First-principles data

PtCu6 in C2/m was studied in PBEsol (remark: doubtful: it includes the strain energy of another functional's geometry), where its energy of formation equals -0.04 eV per atom.

Within PBE, Cd3GeS4 in R3m is found to have an energy of formation of -0.59 eV per atom.

the Ta-Ti compound TaTi3 in Fm-3m was studied in PBE, where its energy of formation equals 0.10 eV per atom.

gallium aluminum nitride (GaAl2N3) in Cm was studied in PBEsol, where its energy of formation equals -1.22 eV per atom.

Within MACE-MPA-0 (machine-learned potential), Ge2Si6Ta2VW in I4mm is found to have an energy of formation of -0.31 eV per atom.

Within PET-OMat-S (machine-learned potential), NaBi in P4/mmm is found to have an energy of formation of -0.29 eV per atom. Experiment gives it a formation enthalpy of -15.6 kcal/mol (298 K).

cesium titanium chloride (CsTiCl3) in Pm-3m was studied in RPBE (remark: not the ground state; doubtful: it includes the strain energy of another functional's geometry), where its energy of formation equals -1.49 eV per atom. As measured, CsTiCl3 (P63/mmc) has a formation enthalpy of -245.7 kcal/mol, or -2.131 eV/atom.

AlB2N3 in Imm2 was studied in LDA (remark: doubtful: it includes the strain energy of another functional's geometry), where its energy of formation equals -1.41 eV per atom.

the Ta-Hf-Co-Ga compound TaHfCo3Ga in P-6m2 was studied in PBE, where its energy of formation equals -0.35 eV per atom.

Within revPBE, tantalum oxide (Ta2O5) in Pmmn (remark: doubtful: it includes the strain energy of another functional's geometry) is found to have an energy of formation of -2.71 eV per atom. In experiments on Ta2O5 (phase not stated), the formation enthalpy is -2100 kJ/mol (298 K).

Ta2NbIr in Fm-3m was studied in PBEsol, where its energy of formation equals -0.39 eV per atom.

Within optB86b-vdW, Ru2Co2Pt3Ge2Si2 in P3m1 (remark: doubtful: it includes the strain energy of another functional's geometry) is found to have an energy of formation of -0.18 eV per atom.